Simulation summary

Calculations on CaB6O10 (P2_1/c, #14) (300 K) with DFT-r2SCAN yield a median speed (heat carriers along the worst direction) of 1.5 km/s and a median lifetime (heat carriers along the worst direction) of 4.1 ps.